We ran PBEsol on a freestanding nanowire (growth direction [10-10], diameter 0.86 nm) of hexagonal Co (space group P6_3/mmc) (24 atoms per repeat) (remark: a lower magnetic state may have been missed) and found that its largest atomic magnetic moment is 1.86 μB, its lowest atomic magnetic moment (negative if opposed to the largest) is 1.58 μB and its net sum of the atomic magnetic moments (per 24-atom cell) is 41.30 μB.